Simulation summary

At the PBEsol level, SrCuBiTe3 in #11 shows a mean distance from the Sr site to its 10 nearest neighbours of 3.423 Å.